First-principles data

Task: estimate the r2SCAN+rVV10 result for a free-standing (001) film of 2 cation layers cut from monoclinic (P21/c) HfO2 (with 2 H2O taken up on each face per 26 Å² cell) (remark: not checked against measurements).
Answer: mean bond length of O bound to 2 cations (at the surface) 2.04 Å, mean Bader charge of O bound to 2 cations (at the surface) -1.28 e, mean bond length of O bound to 3 cations (at the surface) 2.10 Å, mean Bader charge of O bound to 3 cations (at the surface) -1.30 e, mean bond length of O bound to 4 cations (at the surface) 2.18 Å and mean Bader charge of O bound to 4 cations (at the surface) -1.33 e